Simulation summary

SrSc3(BO3)4 in R32 / r2SCAN / vibrational Helmholtz energy A_vib at 50 K 91 meV/atom / vibrational Helmholtz energy A_vib at 100 K 90 meV/atom / vibrational Helmholtz energy A_vib at 200 K 83 meV/atom / vibrational Helmholtz energy A_vib at 298 K 69 meV/atom / vibrational Helmholtz energy A_vib at 600 K -6 meV/atom / vibrational Helmholtz energy A_vib at 1000 K -155 meV/atom
BiInO3 in Pna21 / r2SCAN / vibrational Helmholtz energy A_vib at 50 K 51 meV/atom / vibrational Helmholtz energy A_vib at 100 K 49 meV/atom / vibrational Helmholtz energy A_vib at 200 K 35 meV/atom / vibrational Helmholtz energy A_vib at 298 K 13 meV/atom / vibrational Helmholtz energy A_vib at 600 K -93 meV/atom / vibrational Helmholtz energy A_vib at 1000 K -291 meV/atom
Ba3Ca2Si2N6 in C2/c / r2SCAN / vibrational Helmholtz energy A_vib at 50 K 64 meV/atom / vibrational Helmholtz energy A_vib at 100 K 62 meV/atom / vibrational Helmholtz energy A_vib at 200 K 50 meV/atom / vibrational Helmholtz energy A_vib at 298 K 30 meV/atom / vibrational Helmholtz energy A_vib at 600 K -66 meV/atom / vibrational Helmholtz energy A_vib at 1000 K -249 meV/atom
V2P in Pnma / r2SCAN / vibrational Helmholtz energy A_vib at 50 K 52 meV/atom / vibrational Helmholtz energy A_vib at 100 K 50 meV/atom / vibrational Helmholtz energy A_vib at 200 K 41 meV/atom / vibrational Helmholtz energy A_vib at 298 K 23 meV/atom / vibrational Helmholtz energy A_vib at 600 K -73 meV/atom / vibrational Helmholtz energy A_vib at 1000 K -256 meV/atom
Mg2ZnRuO6 in R3 / r2SCAN / vibrational Helmholtz energy A_vib at 50 K 67 meV/atom / vibrational Helmholtz energy A_vib at 100 K 66 meV/atom / vibrational Helmholtz energy A_vib at 200 K 58 meV/atom / vibrational Helmholtz energy A_vib at 298 K 44 meV/atom / vibrational Helmholtz energy A_vib at 600 K -38 meV/atom / vibrational Helmholtz energy A_vib at 1000 K -201 meV/atom
half-Heusler ZrCoSb / r2SCAN / vibrational Helmholtz energy A_vib at 50 K 34 meV/atom / vibrational Helmholtz energy A_vib at 100 K 32 meV/atom / vibrational Helmholtz energy A_vib at 200 K 16 meV/atom / vibrational Helmholtz energy A_vib at 298 K -10 meV/atom / vibrational Helmholtz energy A_vib at 600 K -133 meV/atom / vibrational Helmholtz energy A_vib at 1000 K -356 meV/atom
MgNiSnO4 in Imma / r2SCAN+U / vibrational Helmholtz energy A_vib at 50 K 69 meV/atom / vibrational Helmholtz energy A_vib at 100 K 68 meV/atom / vibrational Helmholtz energy A_vib at 200 K 61 meV/atom / vibrational Helmholtz energy A_vib at 298 K 47 meV/atom / vibrational Helmholtz energy A_vib at 600 K -31 meV/atom / vibrational Helmholtz energy A_vib at 1000 K -190 meV/atom
Sm3CuSiS7 in P63 / r2SCAN / vibrational Helmholtz energy A_vib at 50 K 40 meV/atom / vibrational Helmholtz energy A_vib at 100 K 37 meV/atom / vibrational Helmholtz energy A_vib at 200 K 22 meV/atom / vibrational Helmholtz energy A_vib at 298 K -4 meV/atom / vibrational Helmholtz energy A_vib at 600 K -124 meV/atom / vibrational Helmholtz energy A_vib at 1000 K -341 meV/atom
Sr3WO6 in R-3 / r2SCAN / vibrational Helmholtz energy A_vib at 50 K 57 meV/atom / vibrational Helmholtz energy A_vib at 100 K 55 meV/atom / vibrational Helmholtz energy A_vib at 200 K 44 meV/atom / vibrational Helmholtz energy A_vib at 298 K 24 meV/atom / vibrational Helmholtz energy A_vib at 600 K -74 meV/atom / vibrational Helmholtz energy A_vib at 1000 K -260 meV/atom
Li2B6O9F2 in Cc / r2SCAN / vibrational Helmholtz energy A_vib at 50 K 118 meV/atom / vibrational Helmholtz energy A_vib at 100 K 117 meV/atom / vibrational Helmholtz energy A_vib at 200 K 111 meV/atom / vibrational Helmholtz energy A_vib at 298 K 100 meV/atom / vibrational Helmholtz energy A_vib at 600 K 39 meV/atom / vibrational Helmholtz energy A_vib at 1000 K -89 meV/atom
ordered GeSe0.75S0.25 in P-1 / r2SCAN+rVV10 / vibrational Helmholtz energy A_vib at 50 K 26 meV/atom / vibrational Helmholtz energy A_vib at 100 K 21 meV/atom / vibrational Helmholtz energy A_vib at 200 K -2 meV/atom / vibrational Helmholtz energy A_vib at 298 K -36 meV/atom / vibrational Helmholtz energy A_vib at 600 K -184 meV/atom / vibrational Helmholtz energy A_vib at 1000 K -440 meV/atom
Cu6TaNbS8 in P-4m2 / r2SCAN / vibrational Helmholtz energy A_vib at 50 K 38 meV/atom / vibrational Helmholtz energy A_vib at 100 K 35 meV/atom / vibrational Helmholtz energy A_vib at 200 K 18 meV/atom / vibrational Helmholtz energy A_vib at 298 K -9 meV/atom / vibrational Helmholtz energy A_vib at 600 K -134 meV/atom / vibrational Helmholtz energy A_vib at 1000 K -357 meV/atom
ZnGa2Te2Se2 in P1 / r2SCAN+rVV10 / vibrational Helmholtz energy A_vib at 50 K 26 meV/atom / vibrational Helmholtz energy A_vib at 100 K 20 meV/atom / vibrational Helmholtz energy A_vib at 200 K -3 meV/atom / vibrational Helmholtz energy A_vib at 298 K -38 meV/atom / vibrational Helmholtz energy A_vib at 600 K -187 meV/atom / vibrational Helmholtz energy A_vib at 1000 K -445 meV/atom
Ba3Bi2 in P-3m1 / r2SCAN+rVV10 / vibrational Helmholtz energy A_vib at 50 K 10 meV/atom / vibrational Helmholtz energy A_vib at 100 K -2 meV/atom / vibrational Helmholtz energy A_vib at 200 K -41 meV/atom / vibrational Helmholtz energy A_vib at 298 K -93 meV/atom / vibrational Helmholtz energy A_vib at 600 K -296 meV/atom / vibrational Helmholtz energy A_vib at 1000 K -625 meV/atom
Cu3PS4 (copper thiophosphate) in I-42m / r2SCAN / vibrational Helmholtz energy A_vib at 50 K 42 meV/atom / vibrational Helmholtz energy A_vib at 100 K 39 meV/atom / vibrational Helmholtz energy A_vib at 200 K 23 meV/atom / vibrational Helmholtz energy A_vib at 298 K -2 meV/atom / vibrational Helmholtz energy A_vib at 600 K -121 meV/atom / vibrational Helmholtz energy A_vib at 1000 K -336 meV/atom
Fe2Sc2O7 in Fd-3m / r2SCAN+U / vibrational Helmholtz energy A_vib at 50 K 62 meV/atom / vibrational Helmholtz energy A_vib at 100 K 61 meV/atom / vibrational Helmholtz energy A_vib at 200 K 52 meV/atom / vibrational Helmholtz energy A_vib at 298 K 36 meV/atom / vibrational Helmholtz energy A_vib at 600 K -51 meV/atom / vibrational Helmholtz energy A_vib at 1000 K -223 meV/atom
black phosphorus (P) / r2SCAN+rVV10 / vibrational Helmholtz energy A_vib at 50 K 54 meV/atom / vibrational Helmholtz energy A_vib at 100 K 52 meV/atom / vibrational Helmholtz energy A_vib at 200 K 41 meV/atom / vibrational Helmholtz energy A_vib at 298 K 22 meV/atom / vibrational Helmholtz energy A_vib at 600 K -76 meV/atom / vibrational Helmholtz energy A_vib at 1000 K -262 meV/atom
PNF2 in Cmc21 / r2SCAN+rVV10 / vibrational Helmholtz energy A_vib at 50 K 94 meV/atom / vibrational Helmholtz energy A_vib at 100 K 91 meV/atom / vibrational Helmholtz energy A_vib at 200 K 79 meV/atom / vibrational Helmholtz energy A_vib at 298 K 62 meV/atom / vibrational Helmholtz energy A_vib at 600 K -24 meV/atom / vibrational Helmholtz energy A_vib at 1000 K -187 meV/atom
Zr5C4N in R-3m / r2SCAN / vibrational Helmholtz energy A_vib at 50 K 68 meV/atom / vibrational Helmholtz energy A_vib at 100 K 67 meV/atom / vibrational Helmholtz energy A_vib at 200 K 60 meV/atom / vibrational Helmholtz energy A_vib at 298 K 46 meV/atom / vibrational Helmholtz energy A_vib at 600 K -34 meV/atom / vibrational Helmholtz energy A_vib at 1000 K -194 meV/atom
Mn4P6N12S in I-43m / r2SCAN / vibrational Helmholtz energy A_vib at 50 K 100 meV/atom / vibrational Helmholtz energy A_vib at 100 K 100 meV/atom / vibrational Helmholtz energy A_vib at 200 K 94 meV/atom / vibrational Helmholtz energy A_vib at 298 K 83 meV/atom / vibrational Helmholtz energy A_vib at 600 K 19 meV/atom / vibrational Helmholtz energy A_vib at 1000 K -116 meV/atom
Sr6HfO8 in Fm-3m / r2SCAN / vibrational Helmholtz energy A_vib at 50 K 47 meV/atom / vibrational Helmholtz energy A_vib at 100 K 45 meV/atom / vibrational Helmholtz energy A_vib at 200 K 32 meV/atom / vibrational Helmholtz energy A_vib at 298 K 11 meV/atom / vibrational Helmholtz energy A_vib at 600 K -96 meV/atom / vibrational Helmholtz energy A_vib at 1000 K -295 meV/atom
ZnSiAsP in I2_12_12_1 / r2SCAN / vibrational Helmholtz energy A_vib at 50 K 46 meV/atom / vibrational Helmholtz energy A_vib at 100 K 44 meV/atom / vibrational Helmholtz energy A_vib at 200 K 30 meV/atom / vibrational Helmholtz energy A_vib at 298 K 8 meV/atom / vibrational Helmholtz energy A_vib at 600 K -102 meV/atom / vibrational Helmholtz energy A_vib at 1000 K -305 meV/atom
FeVF6 in R-3 / r2SCAN+U / vibrational Helmholtz energy A_vib at 50 K 55 meV/atom / vibrational Helmholtz energy A_vib at 100 K 53 meV/atom / vibrational Helmholtz energy A_vib at 200 K 43 meV/atom / vibrational Helmholtz energy A_vib at 298 K 24 meV/atom / vibrational Helmholtz energy A_vib at 600 K -71 meV/atom / vibrational Helmholtz energy A_vib at 1000 K -255 meV/atom
anti-ReO3 copper nitride / r2SCAN / vibrational Helmholtz energy A_vib at 50 K 48 meV/atom / vibrational Helmholtz energy A_vib at 100 K 45 meV/atom / vibrational Helmholtz energy A_vib at 200 K 27 meV/atom / vibrational Helmholtz energy A_vib at 298 K 0.0 meV/atom / vibrational Helmholtz energy A_vib at 600 K -121 meV/atom / vibrational Helmholtz energy A_vib at 1000 K -338 meV/atom